{"formula": "Si vacancy with added 3 H near the interface of SiO2 on the polar faces of 4H-SiC", "case": "3.2 Å deep in 4H-SiC, interface 1, Si-face (0001) 4H-SiC/SiO2", "xc": "HISS", "remark": "one site in one model; not checked against measurements", "energy released on binding 3 free H atoms at constant charge -1 [eV]": 12.62, "binding energy (positive if bound) relative to 3 free H atoms (Fermi level at the CBM of 4H-SiC) [eV]": 11.01}